Computed values

At the DFT (r2SCAN) level, HfMn4Ti (R3m) shows a maximum magnetic moment on an individual atom of 2.84 μ_B, a magnetisation μ0M of 0.52 T and an abs(P(EF)) of 38 %.

At the DFT (r2SCAN) level, In4Si (P2/m) shows a crystal density of 6.37 g/cm^3, a cohesive energy per atom of 2.82 eV per atom and a DOS at the Fermi level of 0.35 per eV per atom.

At the HSE06 with spin-orbit coupling level, Bi2O3 (Fd-3m) shows a ΔEg (smallest vertical gap minus band gap, HSE06 with SOC) of 0.19 eV and a spin–orbit lowering of the HSE06 gap Eg of 0.41 eV.

At the DFT (r2SCAN) level, Be5Mn3Nb4 (P-6m2) shows a crystal density of 6.46 g/cm^3, a cohesive energy per atom of 4.66 eV per atom and a DOS at the Fermi level of 0.59 per eV per atom.

At the r2SCAN+U level, Mn2O5Y2 (I4/mmm) shows a V/N of 16.0 Å^3/atom.

At the DFT (r2SCAN) level, C2Mn2Nb (R-3m) shows a maximum magnetic moment on an individual atom of 2.39 μ_B, a magnetisation μ0M of 1.03 T and an abs(P(EF)) of 11 %.

According to DFT (r2SCAN), NSc4 (P-3m1) has a crystal density of 3.29 g/cm^3, an energy above the convex hull of competing phases of 48 meV/atom, a cohesive energy per atom of 5.01 eV per atom and a DOS at the Fermi level of 0.51 per eV per atom.

According to DFT (r2SCAN), Ca2SiO4 (I-42d) has a r2SCAN electronic dielectric constant of 2.76.

According to r2SCAN+rVV10, MgNaPS4 (I-4) has a magnetic moment per atom of 0.00 Bohr magnetons per atom.

According to DFT (r2SCAN), NbV5C3 (C2/m) has a V/N of 11.6 Å^3/atom.

At the r2SCAN+rVV10 level, In2RuMoSe6 (P1) shows a magnetic moment per atom of 0.00 Bohr magnetons per atom.

According to DFT (r2SCAN), B3Ta4 (Cmcm) has a V/N of 12.3 Å^3/atom.

According to HSE06+D3, Fe2ScSbS5 (C2/m) has a V/N of 18.6 Å^3/atom.

According to DFT (r2SCAN), OSr (P6_222) has a r2SCAN electronic dielectric constant of 3.47. In the lab, OSr (rocksalt, Fm-3m) shows an electronic permittivity of 3.46.

At the r2SCAN+rVV10 level, AgAsSe3 (P2_1/c) shows a crystal density of 5.09 g/cm^3, an energy above the convex hull of competing phases of 54 meV/atom and a cohesive energy per atom of 2.93 eV per atom.

At the DFT (r2SCAN) level, AlMn3Th2 (R-3m) shows a computed energy gap of 0.00 eV.